{"formula": "TaTiSi4", "sg": "F222", "xc": "optB88-vdW", "mean atomic volume [Å³ per atom]": 15}